Task: estimate the HSE result for an O vacancy with added H near the interface of amorphous ZrO2 on amorphous Al2O3 (0.1 Å into the amorphous Al2O3 from interface 1) (remark: one site in one model; the passivant doesn't stay bonded at the defect; the defect moves or rebonds away from this site; includes a wider rearrangement of the stack; this method missed its lab check).
Answer: transition level above valence band of amorphous ZrO2 (+3/+1) 3.70 eV